* amorphous In-Ga-Zn-O (In:Ga:Zn = 3:1:2), O atom (bonded to 1 In, 1 Ga and 1 Zn; 3.02 Å from the defect) at interstitial H (charge -1; as H on metal; nearest metals Zn at 1.6 Å, Zn at 1.7 Å, Ga at 3.1 Å, In at 3.3 Å and In at 3.3 Å): LAK on r2SCAN geometries (remark: such values missed their lab check; a learned potential made the glass; usually not the lowest form at this charge) quadrupole coupling C_Q of ¹⁷O -2.99 MHz
* [Ga(C6H4O2)(H2O)4]⁺(aq) = [Ga(C6H4O2)(OH)(H2O)3](aq) + H⁺(aq), ligand, in any protonation state: catecholate: PBE0-D3(BJ)/SMD//B3LYP-D4 with no outer waters and a literature proton hydration energy (remark: the same calculation in ωB97M-V/SMD missed its lab check; the method's mean absolute error on like measurements is 4.1 log units) pKa at 25 °C 2.7
* amorphous In-Ga-Zn oxide (In:Ga:Zn = 1:3:6), O atom (bonded to 1 Ga and 3 Zn; 3.05 Å from the defect) at interstitial H (charge -1; as H on metal; nearest metals Ga at 1.6 Å, Zn at 2.0 Å, Zn at 2.1 Å, Zn at 3.2 Å and Zn at 3.3 Å): HSE06 on r2SCAN geometries (remark: such values missed their lab check; a learned potential made the glass; usually not the lowest form at this charge) quadrupole coupling C_Q of ¹⁷O 2.61 MHz
* missing O atom near the interface of amorphous Al2O3 with amorphous InGaZnO4, 1.4 Å into the amorphous Al2O3 from interface 2: HISS (remark: one site in one model; one charge is only metastable; a nearby site is lower; a lower state of another sort isn't counted; a lower structure may be missing; the same calculation in HSE06 missed its lab check) transition level above valence band of amorphous InGaZnO4 (+2/+1) 5.13 eV, transition level above valence band of amorphous InGaZnO4 (+2/0) 4.22 eV
* F_O in amorphous In-Zn oxide (In:Zn = 1:3), at an O site originally bonded to Zn at 1.96 Å, Zn at 1.96 Å, Zn at 1.99 Å, In at 2.18 Å: DD-PBE0 (remark: a learned potential made the glass; not checked against measurements; one site in one model; may include the glass's own relaxation) transition level below conduction band (+1/-1) -1.26 eV
* AuAl2 (purple gold) (space group Fm-3m, #225), interstitial F diffusion: r2SCAN+rVV10 + harmonic transition-state theory on rescaled r2SCAN geometries and vibrations (remark: not checked against measurements; the barrier differs much at the rougher settings that chose the path; in at least one functional the barrier is too small to resolve) log10 of the diffusivity in m²/s (100 °C) -8.7, log10 of the diffusivity in m²/s (400 °C) -7.9, log10 of the diffusivity in m²/s (800 °C) -7.6, activation energy of diffusion (Arrhenius slope at 400 °C) 0.13 eV, log10 of the diffusion prefactor D0 in m²/s (400 °C) -7.0
* [RuO(OH)4] (solvent: water), distorted square pyramidal, singlet: B3LYP-D4/C-PCM with no outer waters bond length from Ru to oxo 1.636 Å, bond length from Ru to hydroxide 1.893 Å
* amorphous In-Ga-Zn oxide (In:Ga:Zn = 1:1:4), H atom (of a hydroxyl; nearest O at 0.968 and 2.62 Å; its O has Zn at 2.06 Å (which has 3 O), In at 2.27 Å (6 O), In at 2.34 Å (6 O)) at interstitial H (charge -1; as a hydroxyl; nearest metals Zn at 2.3 Å, In at 2.6 Å, Ga at 2.7 Å, In at 2.8 Å and Ga at 2.8 Å): r2SCAN meta-GGA (remark: such values missed their lab check, which had only other elements; a learned potential made the glass; it may ionize in a larger cell; metals trap two of the electrons, and in HSE06 such forms are almost never as stable as charge +1) quadrupole coupling C_Q of ²H 0.295 MHz, field-gradient asymmetry η 0.02
* hydroxylated monoclinic HfO2(-111) surface with 2.3 terminal and 2.3 bridging OH groups per nm², reaction O-H* + MoO2Cl2 → O-MoO2Cl* + HCl, 1.31 nm² cell, gas at 10 Pa: transition-state theory on rev-vdW-DF2//r2SCAN+rVV10 (remark: this method missed its lab check on sticking probabilities; a lower path may exist; with estimated vibrations) Arrhenius activation energy of the reaction from the adsorbed state (250 °C) 0.42 eV, log10 of the rate constant of the reaction from the adsorbed state in s⁻¹ (250 °C) 10.1, log10 of the reverse rate constant in s⁻¹ (250 °C) 8.8, log10 of the reaction probability per collision (250 °C) 0.0
* amorphous Al2O3 with 7.2 OH per nm², MoO2Cl2 adsorbed on a full inhibitor layer of (dimethylamino)trimethylsilane (bound by SiMe3(NMe2) + H* → SiC3H9* + C2H7N; 2.7 per nm²), less one molecule per cell,, 1.11 nm² cell, gas at 10 Pa: transition-state theory on optB88-vdW//r2SCAN+rVV10 (remark: not checked against measurements; one patch of a glass that a learned potential made; the slab has a lower form; with estimated vibrations) log10 of the equilibrium fractional coverage by the intact molecule, ignoring reactions (400 °C) -2.1
* Cu (copper) (space group Fm-3m, #225), adsorbed atomic S on the (111) surface, unreconstructed, with the A step (close-packed, with a square microfacet), on the vicinal (557) surface with terraces 12.4 Å wide, one S per 7.6 Å of step, with S in the terrace's middle, in an hcp hollow, bonded to 3 Cu of the terrace: r2SCAN+rVV10 on rescaled PBEsol geometries (remark: not checked against measurements) energy relative to its best terrace site 0.11 eV
* (110)-oriented silicon in which every top surface atom carries one H atom, etch step (*Si)(*SiH)2Si(OH) + H2O(g) + NH3(g) → (*Si)(*SiH)Si(OH)2 + *SiH2 + NH3(g) (H2O breaking the Si-Si chain bond, with NH3 as the proton's relay), 1.25 nm² cell: transition-state theory on HSE06-D3(BJ)//r2SCAN+rVV10 with a ωB97M-V cluster correction (remark: r2SCAN+rVV10 missed its lab check on barriers) log10 of the rate constant of crossing the barrier in s⁻¹ (from the adsorbed state, 25 °C) -28.7, log10 of the rate constant of crossing the barrier in s⁻¹ (from the adsorbed state, 250 °C) -11.8, log10 of the rate constant of crossing the barrier in s⁻¹ (from the adsorbed state, 600 °C) -2.7
* 4H-carborundum (space group P63mc, #186), Si self-interstitial (Si_i), in its lowest form at each charge: HSE06 hybrid DFT (remark: not checked against measurements) transition level above the valence band top at a hydrostatic volume change of -1.5% (+2/0) 2.372 eV, transition level above the valence band top at a hydrostatic volume change of +1.5% (+2/0) 2.293 eV, transition level above the valence band top at -2% biaxial strain in the (001) plane (+2/0) 2.274 eV, transition level above the valence band top at +2% biaxial strain in the (001) plane (+2/0) 2.213 eV, transition level above the valence band top at -1% strain under uniaxial stress along [100] in the most favourable orientation (+2/0) 2.229 eV, transition level above the valence band top at +1% strain under uniaxial stress along [100] in the most favourable orientation (+2/0) 2.272 eV
* hexafluorobutadiene adsorbed on bare rutile SnO2(110), coverage 0.78 per nm², intact: rev-vdW-DF2//r2SCAN+rVV10 (remark: not checked against measurements; electrons probably enter the slab's conduction band, so it's sensitive to the cell and method; a lower structure may have been missed; depends on the slab's thickness) adsorption energy (negative if bound) -2.95 eV
* gaseous TMCTS, name: 2,4,6,8-tetramethylcyclotetrasiloxane: B2GP-PLYP-D3(BJ)//ωB97X-D3(BJ) vertical ionization energy 10.25 eV, adiabatic ionization energy 9.33 eV
* cleavage by aqueous HF of the Si-O bond of the SiF2-O unit in cyclic SiF2O(SiH2O) (a model cluster for strained SiO2), 3 further explicit waters, etchant at 1 mol/L, an alternative to the lowest path found, associative path: PBE0-D3(BJ)/SMD//B3LYP-D4 (remark: this method missed its lab check; rough, as a constrained structure stands in for a saddle) Gibbs energy barrier at 25 °C (largest rise from the reactants or any minimum reached first) 42.2 kJ/mol
* surface-bound CH3O on the (321) facet of molybdenum, 1.11 nm² cell: rev-vdW-DF2 (remark: the surface itself rearranges; a forced packing, past saturation) mean formation energy per adsorbate (16.2 per nm², against CH4(g), H2O(g) and H2(g)) 1.03 eV
* the reaction Ir(EtCp)(chd)* + H* → Ir(chd)* + EtCpH* on Ir(111), EtCpH: 1-ethylcyclopentadiene, chd: 1,3-cyclohexadiene: rev-vdW-DF2 (remark: this method missed its lab check; the path may rise further; only an estimate, as no saddle converged) activation barrier from the separately adsorbed reactants 1.37 eV
* gas-phase ligand-exchange reaction SnCl4 + BH3 → SnHCl3 + BH2Cl: PW6B95-D3(BJ)//ωB97X-D3(BJ) (remark: not checked against measurements) activation enthalpy at 298 K (from separated reactants, singlet path) -8.4 kJ/mol
* decomposition of chemisorbed or physisorbed SiH2 to surface-bound SiH and H on Ni/Si-terminated NiSi(111): r2SCAN+rVV10//rev-vdW-DF2 (remark: the same calculation in rev-vdW-DF2 missed its lab check; the saddle has no imaginary mode on a rigid slab; the surface itself rearranges) activation barrier from the adsorbed reactant 0.25 eV
* hydroxylated α-cristobalite SiO2(101) (single silanols, 4.9 OH/nm²), C atom (in C6H17HfN2O; bonded to 3 H and C; one of 2 alike) of the adsorbed product of the step O-Hf(NEtMe)3* + H2O → O-Hf(NEtMe)2(OH)* + HNEtMe (earlier: Hf(NEtMe)4 binds at O-H and loses NEtMe as HNEtMe), coverage 0.61 per nm²: r2SCAN+rVV10 (remark: the product may have lower forms) bond length C-H 1.09 Å, bond length C-C 1.53 Å, height above the adsorbate-free surface's top heavy atom 1.7 Å
* InAs (F-43m) at a substitutional Cd doping level of 5.6×10²⁰ cm⁻³ (In-site dopant fraction x = 3.12%), periodic array of neutral dopants, at the undoped r2SCAN+rVV10 lattice, no spin-orbit coupling: TASK on r2SCAN geometries (remark: not checked against measurements) Fermi level below the valence band edge 0.180 eV, Fermi level below the conduction band edge 0.834 eV
* amorphous Si3N4 with 4.3 NH2 and 4.3 NH per nm², reaction [CH2O3S]H* + RuO4 → [CH2O3S]ORuO2(OH)* at a full inhibitor layer of methanesulfonic acid (bound by MeSO3H + NH2* → CH3SO3* + NH3; 3.4 per nm²), 1.16 nm² cell: HSE06-D3(BJ)//r2SCAN+rVV10 (remark: not checked against measurements; an unconfirmed saddle; its edge-sharing tetrahedra may be unusually reactive; one patch of a glass that a learned potential made; the slab has a lower form) transition-state energy (relative to the separated reactants) 1.07 eV, activation barrier (from the adsorbed state) 1.67 eV
* gas-phase DEA process e⁻ + Ru(OH) → Ru + OH⁻: CCSD(T)//ωB97X-D3(BJ) (remark: not checked against measurements; an atom's spin-orbit lowering may be too small) thermochemical threshold energy at 0 K 1.48 eV